half-Heusler YNiSb, under biaxial strain of -3.6% in the (001) plane, other dimensions fixed
functional: LDA
strain energy per atom: 49.78 meV atom⁻¹
average in-plane stress (tensile positive): -12.21 GPa

barium copper nickel oxide (Ba<sub>2</sub>CuNiO<sub>4</sub>) (space group C2/m), -1% (001) biaxial strain
functional: SevenNet-l3i5+D3(BJ) (machine-learned potential)
strain energy per atom: 1.761 meV atom⁻¹
average in-plane stress (tensile positive): -1.797 GPa

indium aluminum nitride (InAl<sub>2</sub>N<sub>3</sub>) (space group Imm2), under biaxial strain of +1% in the (010) plane, other dimensions fixed
functional: r²SCAN
strain energy per atom: 3.012 meV atom⁻¹
average in-plane stress (tensile positive): 4.277 GPa

ordered Ge<sub>0.75</sub>Si<sub>0.25</sub> (space group R3m), -1% (0001) biaxial strain
functional: AM05
strain energy per atom: 2.535 meV atom⁻¹
average in-plane stress (tensile positive): -1.849 GPa